Calculated properties

## aqueous [NbO(O2)(OH)2(H2O)2]⁻, distorted pentagonal bipyramidal, singlet, ligand bound by 2 O; ligand, in any protonation state: peroxide
B3LYP-D4/C-PCM with no outer waters results
r(Nb–O_lig): 2.004 Å
d(Nb–O_oxo): 1.759 Å
r(Nb-OH): 2.046 Å
shortest niobium–water bond length: 2.321 Å
largest Nb–Ow bond distance: 2.498 Å